When a Li_Mg center in MgAg2TeSe4 in Imma (substitution level 1/4) is calculated with DFT (r2SCAN), the density of states within about 0.4 eV of the Fermi level is 0.336 states/eV per atom.
We ran DFT (PBEsol) on Nb2MoNi in P4/mmm and found that its density of states within about 0.4 eV of the Fermi level is 0.944 states/eV per atom.
When La3RhIn3Sn2 in P31m is calculated with DFT (r2SCAN), the density of states within about 0.4 eV of the Fermi level is 0.424 states/eV per atom.
When a Ta_Nb center in NbWMoS6 in P3m1 (substitution level 1/4) is calculated with HSE06+D3(BJ) (remark: doubtful: the cells may differ in a second way, such as a distortion that only some of them made, so their differences needn't come from the stated change), the density of states within about 0.4 eV of the Fermi level is 0.182 states/eV per atom.
When an Ag_Pd center (site 3 of 3) in FePd3 in C2/m (substitution level 1/24) is calculated with DFT (PBEsol) (remark: doubtful: it relaxed to a cell whose proportions differ from the given one's by over 8%), the density of states within about 0.4 eV of the Fermi level is 0.871 states/eV per atom, the spin polarisation near the Fermi level is -41.21 %, the net spin moment of the cell is 32.94 μB and the largest spin moment on one atom is 3.301 μB.
When Ir substituting for Ru in Ru2ZnO6 in P42/mnm (1 in 8) is calculated with r2SCAN+SOC (remark: doubtful: the average over energy may be far from the value at the Fermi level itself, and can even change the other way), the density of states within about 0.4 eV of the Fermi level is 0.554 states/eV per atom.
When a Pb_Al center (site 1 of 3) in Mg5Al9 in R-3m (substitution level 1/36) is calculated with DFT (PBEsol), the density of states within about 0.4 eV of the Fermi level is 0.416 states/eV per atom.
We ran hybrid DFT (HSE06) on a Cr_Ti center in rocksalt TiC in Fm-3m (dopant: Cr, 6.25%) and found that its density of states within about 0.4 eV of the Fermi level is 0.218 states/eV per atom.
When a Hg_Al center (8-fold site) in HfMnIr2Co2Al2 in P-4m2 (substitution level 1/8) is calculated with AM05, the density of states within about 0.4 eV of the Fermi level is 0.382 states/eV per atom, the spin polarisation near the Fermi level is 42.66 %, the net spin moment of the cell is 19.17 μB and the largest spin moment on one atom is 3.130 μB.
When SrCo5P2 in Immm is calculated with hybrid DFT (HSE06), the density of states within about 0.4 eV of the Fermi level is 0.376 states/eV per atom.
We ran r2SCAN+SOC on a v_Nb× center (next to 4 C and 2 N) in Hf4Nb2C3N3 in P2/m (supercell size: 24 atoms) and found that its density of states within about 0.4 eV of the Fermi level is 0.201 states/eV per atom.
We ran DFT (r2SCAN) on an Au_Pd× center (site 5 of 5) in ZrPd14Au in P4/mmm (supercell size: 32 atoms) and found that its density of states within about 0.4 eV of the Fermi level is 1.064 states/eV per atom.
When a v_Sc× center in ScNiAl in P31m (supercell size: 27 atoms) is calculated with DFT (LDA), the density of states within about 0.4 eV of the Fermi level is 0.703 states/eV per atom.
When a Sc_Sr center (site 1 of 2) in BaSr2Cu in R3m (substitution level 1/14) is calculated with DFT (r2SCAN), the density of states within about 0.4 eV of the Fermi level is 1.059 states/eV per atom.
When a neutral Pd vacancy (12-fold site) in Pd6Cu2Ge in P-62m (27-atom cell) is calculated with hybrid DFT (HSE06), the density of states within about 0.4 eV of the Fermi level is 0.323 states/eV per atom.
We ran DFT (PBEsol) on Cd6TeSe5 in P1 and found that its density of states within about 0.4 eV of the Fermi level is 0.068 states/eV per atom and its energy of mixing from CdTe and CdSe in the P3121 structure is 7.613 meV/atom.
We ran HISS on O substituting for P (9-fold site) in CaRu6P4 in P-6m2 (1 in 12) and found that its density of states within about 0.4 eV of the Fermi level is 0.349 states/eV per atom.
We ran vdW-DF-cx on a Se_S center in Ti5S4 in I4/m (substitution level 1/12) and found that its density of states within about 0.4 eV of the Fermi level is 0.766 states/eV per atom.
When a Ti_V center (site 3 of 4) in V2Nb2C3Si in P3m1 (dopant: Ti, 25%) is calculated with DFT (PBEsol), the density of states within about 0.4 eV of the Fermi level is 0.478 states/eV per atom.
We ran vdW-DF-C09 on SrCd6Zn4 in P-6m2 and found that its density of states within about 0.4 eV of the Fermi level is 0.263 states/eV per atom.
We ran DFT (PBEsol) on SrFe2P4 in I4/mmm and found that its density of states within about 0.4 eV of the Fermi level is 0.564 states/eV per atom.
We ran optB86b-vdW on a Ca_Mg center in MgYSn2 in P4/mmm (substitution level 1/8) and found that its density of states within about 0.4 eV of the Fermi level is 0.503 states/eV per atom.
We ran r2SCAN+SOC on Ta substituting for Zr in ScZrP2 in R-3m (1 in 7) and found that its density of states within about 0.4 eV of the Fermi level is 0.367 states/eV per atom.
We ran optB88-vdW on a Se_Te center in MgPtTe in F-43m (substitution level 1/8) and found that its density of states within about 0.4 eV of the Fermi level is 0.181 states/eV per atom.
We ran optB88-vdW on a neutral Au vacancy in HfNiAuAl in P-3m1 (32-atom cell) and found that its density of states within about 0.4 eV of the Fermi level is 0.513 states/eV per atom.
When a Cd_Mg center (next to 9 Mg and 3 Zr) in Mg3Zr2 in R-3m (dopant: Cd, 3.7%) is calculated with MS1, the density of states within about 0.4 eV of the Fermi level is 0.734 states/eV per atom.
When an Y_Ca× center (next to 3 Ca, 12 Ni and 1 Y) in Ca3YNi8 in Cm (supercell size: 36 atoms) is calculated with r2SCAN+rVV10, the density of states within about 0.4 eV of the Fermi level is 0.799 states/eV per atom.
We ran HISS on IrNiCu5 in Cm and found that its density of states within about 0.4 eV of the Fermi level is 0.316 states/eV per atom.
We ran r2SCAN+D3(BJ) on Ta2W2S7Te in P1 and found that its density of states within about 0.4 eV of the Fermi level is 0.427 states/eV per atom.
When Mg3Pt3Zn2 in P63/mcm is calculated with DFT (r2SCAN), the density of states within about 0.4 eV of the Fermi level is 0.324 states/eV per atom.
When a Pt_Pd center in Nb2MnPd in P4/mmm (substitution level 1/8) is calculated with BEEF-vdW, the density of states within about 0.4 eV of the Fermi level is 0.865 states/eV per atom.
We ran HISS on a Ga_B center in MoB3 in R-3m (substitution level 1/24) and found that its density of states within about 0.4 eV of the Fermi level is 0.087 states/eV per atom.